Simulation summary

MS-PBEl run on Mo₂TiSi₃ [Amm2] finished: density of states within about 0.2 eV of the Fermi level = 0.144 states/eV per atom
HSE run on Ti₂Zr₂GeSi [P4mm] finished: energy of formation = -0.46 eV/atom